* first TS of the aqueous YF2(H2O)-OY(OH)2(H2O) + H3PO4 reaction (Y-O bond breaking, cluster model of Y2O3), 3 further explicit waters, etchant at 1 mol/L, a path on which the metal first binds the new group; at this point: Y-O forms: B3LYP-D4/C-PCM Y–O distance to the leaving group 2.220 Å, imaginary-mode frequency ν_i (magnitude) 86 cm-1, interatomic distance r(Y-O) for the developing bond 3.212 Å, angle between the forming bond and the leaving-group bond 79 deg